{"formula": "Fe₈Co₂Si", "sg": "C2/m", "xc": "r²SCAN", "average vacancy-set energy [eV]": 1.61}
{"formula": "DyMnGe", "sg": "Pnma", "xc": "r²SCAN", "average vacancy-set energy [eV]": 1.74}
{"formula": "Ta₄NiAl", "sg": "P4/mcc", "xc": "r²SCAN", "average vacancy-set energy [eV]": 2.93}
{"formula": "MnPdGe", "sg": "P-62m", "xc": "r²SCAN", "average vacancy-set energy [eV]": 0.63}